Calculated properties

At the r2SCAN+rVV10 level, a random alloy of Pb0.233La0.767Te in Fm-3m (remark: The cell didn't keep the structure that is given, since its atoms moved up to 1.5 Å from their sites, so its values are those of a distorted form) shows a mixing energy of 2.4 meV atom⁻¹, an Ω (regular solution model) of 0.027 eV per shared site, a ρ_calc of 6.72 g/cm^3 and an excess volume over the linear Vegard interpolation between end members of 3.1 %.
At the r2SCAN+rVV10 level, the (110) surface plane of Ge1 K4 P4 S12 in C2/c (outermost layer S, subsurface K and 2 S) shows a directionally averaged tensile surface stress of 0.1 N/m.
At the r2SCAN+U level, V_Fe[0] in Ca1 Fe3 O12 Ti4 in Im-3 (Fe-rich) shows a ΔM_tot of -2 μ_B.
At the HSE06 level, a random alloy of MoS1.771Se0.229 in R3m shows a conduction band edge near k = (0.33, 0.34, 0.5) relative to the VBM of 1.45 eV and a conduction band edge near k = (0.18, 0.18, 0) relative to the VBM of 1.49 eV.
According to r2SCAN, the (10-10) surface plane of κ-Zr9Mo4O3 (outermost layer Zr4Mo, subsurface 2 Mo) has a vacuum work function of 3.87 eV.
According to PBE0, the Hf_Si–C_O center in α-quartz SiO2 has a pairing energy (C_O[0] + Hf_Si[0] -> (C_O-Hf_Si)[0], isolated defects minus complex) of -0.50 eV.
At the r2SCAN level, the In_Ga–B_Ga center in hexagonal GaN shows a pairing energy (B_Ga[+1] + In_Ga[0] -> (B_Ga-In_Ga)[+1], isolated defects minus complex) of 0.23 eV and a pairing energy (B_Ga[0] + In_Ga[0] -> (B_Ga-In_Ga)[0], isolated defects minus complex) of 0.16 eV.
According to HSE06, V_O in ferroelectric orthorhombic HfO2 (site 4a at 0.13 0.43 0.36) has a ZPL position for hole capture by a center of charge +1 of 3.72 eV, a reorganisation energy λ for hole capture by a centre of charge +1 of 1.21 eV, an average vibrational quantum for hole capture by a center of charge +1 of 49 meV, a lower bound to the Huang-Rhys S factor for hole capture at a centre in charge state +1 of 24.6, a classical activation barrier to radiationless hole capture at a centre of charge +1 of 1.31 eV and a luminescence band maximum for radiative capture of a hole by the defect with charge +1 of 2.51 eV.
At the r2SCAN with HSE06 band edges level, Cr_Sn in Ba1 O12 Sn4 Zn3 in Im-3 shows a charge-state transition level (+2/+1) referenced to the VBM of 1.17 eV, a charge-state transition level (+2/+1) under the CBM of 1.79 eV, a charge-state transition level (+1/0) referenced to the VBM of 1.42 eV, a charge-state transition level (+1/0) under the CBM of 1.54 eV, a charge-state transition level (0/-1) referenced to the VBM of 2.05 eV and a charge-state transition level (0/-1) under the CBM of 0.90 eV.
According to r2SCAN+rVV10, the (101) surface plane of Cr1 Nb1 S5 in P21/m (outermost layer S, subsurface S, S and S) has an out-of-plane displacement of outer sulfur atoms (positive away from the slab centre) of 0.19 Å.
At the r2SCAN with HSE06 band edges level, H_N in β-Si3N4 in P63/m (site 2c at 1/3 2/3 0.25, in the growth that favours it most) shows a formation energy with the Fermi level at midgap of 3.95 eV.
At the r2SCAN+rVV10 with HSE06 band edges level, Fe_Y in Ag1 Ba1 Se3 Y1 in Cmcm shows an unpaired electron count at charge 0 of 5 and an unpaired electron count at charge -1 of 4.